Computed values

cubic Fe<sub>3</sub>Mo (Pm-3n)
functional: r²SCAN
remark: doubtful
theoretical E<sub>gap</sub>: 0.00 eV